Simulation summary

## Mn2FePt3Ni6 in P4/mmm, Cu substituting for Ni (next to 4 Mn, 4 Ni and 4 Pt), 1 in 24
DFT (PBEsol) results
unit-cell edge length a: 3.700 Å
unit-cell parameter c: 10.65 Å
mean dopant-site bond length (CN = 12): 2.600 Å
ΔV_atom/V_atom: 0.187 %